First-principles data

With HSE06-D3(BJ)//r²SCAN+rVV10 with a CCSD(T) cluster correction, we obtain for the reaction H2Se(g) → SeH* + H* (dissociative adsorption) at the two atoms of one dimer (bare Si and bare Si) on otherwise Cl-covered Si(001)-2×1 (2.36 nm² cell) (remark: r2SCAN+rVV10 missed its lab check on barriers) an energy barrier measured from the adsorbed state of 0.27 eV, an apparent barrier referenced to separated reactants of -0.92 eV and a reverse activation energy of 2.00 eV.
With RPBE, we obtain for GeH4 on the bare rhodium (111) surface (coverage 1.01 per nm², reacted: split into GeH (on Rh) and 3 × H (on Rh), 3 Ge-H bonds opened) (remark: the same calculation in r2SCAN+rVV10 missed its lab check) a ΔE_ads, reactive, from the gas phase (exothermic < 0) of -2.81 eV.